First-principles data

Y4AsSe3 (space group Pm-3m), Te substituting for Se, 1 in 12; DFT (r2SCAN); substitution energy E_sub 1.3 eV